{"formula": "Ti3AsN", "sg": "P63/mmc", "xc": "PET-OMat-S (machine-learned potential)", "remark": "doubtful: the cell is unstable against strain in DFT", "c11 [GPa]": 214.3, "c12 [GPa]": 122.7, "c13 [GPa]": 95.50, "c33 [GPa]": 150.1, "c44 [GPa]": -71.28}
{"formula": "AlGa2IrSc3Ge2", "sg": "Amm2", "xc": "PET-OMAD-S (machine-learned potential)", "remark": "without LO-TO splitting", "highest-frequency Γ mode without LO–TO splitting [cm^-1]": 340}
{"formula": "SnZnAg2S2Se2", "sg": "Fmm2", "xc": "r2SCAN", "volume [Å^3/atom]": 24.6}
{"formula": "cubic GaAs", "case": "shear strain of +1.5% between the [110] and [001] directions", "xc": "PBEsol on HSE06 bands+SOC", "isotropically averaged electron mobility μ_e at 300 K [cm²/(V s)]": 9542, "one-third of the trace of the hole mobility tensor at 300 K [cm²/(V s)]": 577.0, "experiment": "unstrained GaAs (zinc blende, F-43m): electron mobility = 0.85 m²/(V s) (298 K); unstrained GaAs (zincblende, F-43m): hole mobility = 420 cm²/(V s) (300 K)"}
{"formula": "6H-SiC", "sg": "P63mc", "case": "+2.4% biaxial strain in the (0001) plane, other dimensions held", "xc": "HSE06", "calculated minimum direct energy gap [eV]": 4.125, "experiment": "unstrained SiC (3C, F-43m): smallest direct gap = 6.0 eV (298 K)"}
{"formula": "RbCsTe", "sg": "P42/mmc", "xc": "r2SCAN", "m_e* [mₑ]": 0.33}
{"formula": "Y2H2O2SeS", "sg": "Pm", "xc": "PBEsol", "lowest zone-centre optic mode frequency (negative when imaginary) [cm^-1]": 40.62, "average high-frequency dielectric constant": 4.616, "mean long-wavelength refractive index": 2.148}
{"formula": "AgGeNS", "sg": "C2/c", "xc": "HLE17", "m_e* [mₑ]": 0.31}